Calculated properties

When La3Y5Ge3Se5 (space group #8) is calculated with BEEF-vdW, the calculated band gap Eg is 0.00 eV.
When a neutral vacant oxygen site (VO) (next to 1 Pb, 1 Ti and 1 Zr) in lead zirconate titanate 50/50 (space group #8) (40-atom simulation cell, with respect to the elemental phases) is calculated with HSE, the formation energy E_f is 5.07 eV.